With DFT (PBEsol), we obtain for a Ru_Co center in Co4MnTi [#216] (1-in-16 replacement) an electronic density of states near the Fermi level (within about 0.4 eV) of 1.198 states/eV per atom, a spin polarization around the Fermi energy of -34.71 %, a net spin magnetic moment per cell of 29.97 μB and a largest atomic spin magnetic moment of 3.393 μB.

With r2SCAN meta-GGA, we obtain for an Ag_In center (11-fold site) in In6Au4Ba [#187] (1-in-18 replacement) an electronic density of states near the Fermi level (within about 0.4 eV) of 0.343 states/eV per atom.

Calculations on a Cu_Zn center (next to 1 Ca, 1 Pd and 12 Zn) in Zn11PdCa [#2] (1-in-22 replacement) with DFT (PBEsol) yield an electronic density of states near the Fermi level (within about 0.4 eV) of 0.335 states/eV per atom.

Calculations on a Pt_Co[0] center (site 3 of 5) in Pt7Co5 [#8] (supercell of 36 atoms) with r2SCAN meta-GGA yield an electronic density of states near the Fermi level (within about 0.4 eV) of 0.754 states/eV per atom, a spin polarization around the Fermi energy of -41.75 %, a net spin magnetic moment per cell of 35.94 μB and a largest atomic spin magnetic moment of 2.240 μB.

With rev-vdW-DF2, we obtain for Al3Pt2 [#164] an electronic density of states near the Fermi level (within about 0.4 eV) of 0.191 states/eV per atom.

Calculations on Pt substituting for Rh in HfIrRh2 [P4/mmm] (1 in 16) with DFT (PBEsol) yield an electronic density of states near the Fermi level (within about 0.4 eV) of 0.820 states/eV per atom.

With HSE06 hybrid DFT, we obtain for a Ge_Bi center in BiSn4La3 [#140] (1-in-4 replacement) an electronic density of states near the Fermi level (within about 0.4 eV) of 0.455 states/eV per atom.

With DFT-LDA, we obtain for Au5Ba2As3 [#21] an electronic density of states near the Fermi level (within about 0.4 eV) of 0.331 states/eV per atom.